compound & system & theory & remark & ¹⁷O quadrupolar coupling constant C_Q [MHz] \\
\hline
amorphous In-Ga-Zn-O (In:Ga:Zn = 5:1:6) & O atom (bonded to 1 Ga and 2 Zn; 3.52 Å from the defect) at interstitial H (charge +1; as a hydroxyl; nearest metals Zn at 2.5 Å, Zn at 2.5 Å, Zn at 2.5 Å, Zn at 2.6 Å and Zn at 2.8 Å) & LAK on r2SCAN geometries & such values missed their lab check; a learned potential made the glass; includes a lasting rearrangement of the glass & 4.90 \\